According to MACE-MPA-0 (machine-learned potential), RuIr3O8 (ruthenium iridium oxide) (Cmmm) has a VRH shear modulus G of 84.76 GPa and a Hill Young's modulus EH of 229.0 GPa.
At the PBE+D3(BJ) level, HfZrCl8 (hafnium zirconium chloride) (P2) shows a VRH shear modulus G of 6.49 GPa, a Hill Young's modulus EH of 16.40 GPa, a maximum zone-centre vibrational frequency of the computational cell of 392.5 cm-1, a ΔE_mix vs. P2/c HfCl4 and P2/c ZrCl4 of -0.098 meV atom⁻¹ and a VRH Poisson's ratio of 0.264.
According to PET-OMat-S (machine-learned potential), InGaSb2 (indium gallium antimonide) (P3m1) has a VRH shear modulus G of 20.90 GPa, a Hill Young's modulus EH of 53.17 GPa, a stiffness matrix element C11 of 68.31 GPa, a stiffness matrix element C12 of 27.70 GPa, a stiffness matrix element C13 of 19.07 GPa and a stiffness matrix element C33 of 81.37 GPa.
According to PET-MAD-S 1.6 (machine-learned potential), C3 N3 Ru2 Ti4 (Pm) has a VRH shear modulus G of 122.6 GPa, a Hill Young's modulus EH of 315.5 GPa, a maximum zone-centre vibrational frequency of the computational cell of 715.5 cm-1, a VRH Poisson's ratio of 0.286, a vL (polycrystal) of 7.941 km s⁻¹ and an aggregate shear-wave velocity VS of 4.345 km s⁻¹.
At the PET-OMat-S (machine-learned potential) level, Ni3RuSi8 (nickel ruthenium silicide) (Pm-3m) shows a VRH shear modulus G of 42.22 GPa, a Hill Young's modulus EH of 116.2 GPa, a maximum zone-centre vibrational frequency of the computational cell of 421.1 cm-1 and a ΔE_mix vs. Fm-3m NiSi2 and Fm-3m RuSi2 of -35.94 meV atom⁻¹.
At the EAM (force field) level, the Fe-Ni compound Fe4Ni (C2/m) shows a VRH shear modulus G of 71.89 GPa and a Hill Young's modulus EH of 190.5 GPa.
At the PET-OMat-S (machine-learned potential) level, the Co-Al compound CoAl6 (Immm) shows a VRH shear modulus G of 34.85 GPa, a Hill Young's modulus EH of 93.16 GPa, a VRH Poisson's ratio of 0.337, a vL (polycrystal) of 6.351 km s⁻¹, an aggregate shear-wave velocity VS of 3.152 km s⁻¹ and a Debye characteristic temperature from elastic data of 427.7 K.
Experimentally, ZnO (P63mc) has a Young's modulus of 127 GPa (ceramic, 298 K, extrapolated to zero porosity) and a Poisson's ratio of 0.36 (polycrystal, 298 K). Experimentally, ZnO (zincite, P63mc) has a shear modulus of 46.3 GPa (single crystal, 298 K, constant electric field). According to MACE-MPA-0 (machine-learned potential), rock-salt ZnO (Fm-3m) has a VRH shear modulus G of 67.05 GPa, a Hill Young's modulus EH of 179.2 GPa, a stiffness matrix element C11 of 241.7 GPa, a stiffness matrix element C12 of 153.1 GPa, a stiffness matrix element C44 of 88.50 GPa and a VRH Poisson's ratio of 0.337.